DFT results

NaI (space group Fm-3m) by PBE+D3 => hole mass (harmonic mean over directions) 0.764 m_e
Ga5Al3N8 (space group Cm), +1.5% uniaxial strain along [001] by PBEsol => hole mass (harmonic mean over directions) 0.537 m_e, energy relative to the unstrained cell 2.237 meV/atom, uniaxial stress, positive in tension 4.455 GPa
ordered YSc0.5In0.5N2 (space group #160), biaxial ε∥ = -4.5%, (0001) plane by PBE => hole mass (harmonic mean over directions) 0.429 m_e, energy relative to the unstrained cell 71.42 meV/atom, mean in-plane stress, positive in tension -20.03 GPa
ordered W0.75Mo0.25S0.25Se1.75 (space group #156), biaxial ε∥ = -1%, (0001) plane by optB88-vdW => hole mass (harmonic mean over directions) 1.107 m_e
Al2Ga2GeO8 (space group #12), uniaxially strained by -0.5% along [010] by PBEsol => hole mass (harmonic mean over directions) 2.807 m_e, energy relative to the unstrained cell 0.286 meV/atom, uniaxial stress, positive in tension -1.604 GPa
As3CdCsO6 (space group #146) by PBEsol (remark: doubtful) => hole mass (harmonic mean over directions) 1.077 m_e
BaO6PbZr2 (space group #107), uniaxially strained by +0.5% along [100] by PBEsol (remark: doubtful) => hole mass (harmonic mean over directions) 1.125 m_e
ordered Na0.5Li0.5NbO3 (space group #146), biaxial ε∥ = +1%, (11-20) plane by PBEsol (remark: doubtful) => hole mass (harmonic mean over directions) 3.327 m_e
Al3N8P3 (space group #174) by r2SCAN (remark: doubtful) => hole mass (harmonic mean over directions) 0.953 m_e
barium titanium oxide (space group #20) by WC => hole mass (harmonic mean over directions) 1.761 m_e
brownmillerite-type In2O5Sr2, uniaxially strained by +0.8% along [100] by PBEsol (remark: doubtful) => hole mass (harmonic mean over directions) 0.741 m_e
AlB7N8 (space group #35), -1.5% axial strain along [100] at fixed cross-section by GFN1-xTB (tight binding) (remark: doubtful) => hole mass (harmonic mean over directions) 1.024 m_e
BiAlO3 (space group R-3c) by PBEsol => hole mass (harmonic mean over directions) 1.033 m_e
Pb2ScNbO6 (space group Amm2) by PBEsol => hole mass (harmonic mean over directions) 0.570 m_e
SnPtS4 (space group P2/m), -2% biaxial strain in the (001) plane by PBE+D3(BJ) => hole mass (harmonic mean over directions) 0.428 m_e, energy relative to the unstrained cell 5.810 meV/atom, mean in-plane stress, positive in tension -2.298 GPa
ordered CuIn0.5Al0.5O2 (space group #12), biaxially strained by +1% in the (010) plane, cell otherwise fixed by PBE+U+D3 (remark: doubtful) => hole mass (harmonic mean over directions) 2.646 m_e
I6Pb2Sn (space group #156), biaxial ε∥ = +1.5%, (0001) plane by rev-vdW-DF2 (remark: doubtful) => hole mass (harmonic mean over directions) 1.092 m_e
N2ScY (space group #156) by PBEsol => hole mass (harmonic mean over directions) 0.435 m_e, shear modulus (Hill average) 50.90 GPa, Young's modulus (Hill average) 136.3 GPa, elastic constant C11 193.9 GPa, elastic constant C12 150.3 GPa
In2GaAlO6 (space group P-6m2) by PBEsol (remark: doubtful) => hole mass (harmonic mean over directions) 1.801 m_e
AlIn5P6 (space group #115), 6 GPa by PBEsol => hole mass (harmonic mean over directions) 0.205 m_e
AlBBaF2O3 (space group #190) by PBEsol (remark: doubtful) => hole mass (harmonic mean over directions) 4.375 m_e
ordered HfPtS3.5Se0.5 (space group #8) by r2SCAN => hole mass (harmonic mean over directions) 0.719 m_e
magnesium aluminum oxide (space group #160), biaxially strained by -1.5% in the (0001) plane, cell otherwise fixed by LAK => hole mass (harmonic mean over directions) 1.728 m_e, energy relative to the unstrained cell 7.565 meV/atom, mean in-plane stress, positive in tension -8.293 GPa
ordered GaTe0.25Se0.375S0.375 (space group #8) by mBJ => hole mass (harmonic mean over directions) 0.518 m_e